Computed values

NiY2F8 (space group C2/m) | r2SCAN+U shifted to the HSE06 gap | energy at which direct absorption first reaches 1 per micrometre 6.90 eV | calculated onset–gap separation (E_onset − E_gap) 0.57 eV | energy at which direct absorption first reaches 10 per micrometre 8.66 eV | direct contribution to the absorption coefficient at 589 nm 0.00 per μm | ideal solar cell efficiency for a 0.5 μm thick absorber with direct absorption only 0.0 %
TlNa3F7 (space group Cm) | r2SCAN | electric field gradient Vzz at Tl -9.97 ×10²¹ V/m² | EFG asymmetry parameter η at the Tl site 0.17
MnF4 (space group P4_2/mnm) | r2SCAN+U+rVV10 | spacing between the uppermost valence band and the next one of like spin 0.00 eV
HfCe3K4Se8 (space group R-3m) | r2SCAN+rVV10 | D(EF) 0.46 per eV per atom
PaOBr2 (space group R3m) | r2SCAN+rVV10 | D(EF) 0.046 per eV per atom
La3Si4 (space group Immm) | r2SCAN | average Bader volume of La 24.4 Å^3 | average Bader volume of Si 23.7 Å^3
Eu2LiGe3 (space group Pnnm) | r2SCAN | number of 4p electrons per germanium atom in filled states 2.9 | centre of gravity of the occupied Ge 4p states with respect to the Fermi energy -2.39 eV
Bi4Mg6Ba (space group I4/mmm) | r2SCAN+rVV10 | ε2^inter(0.5 eV) 8.6 | ε2^inter(0.75 eV) 4.6 | ε2^inter(1 eV) 9.0 | ε2^inter(1.25 eV) 13 | ε2^inter(1.5 eV) 13 | ε2^inter(2 eV) 18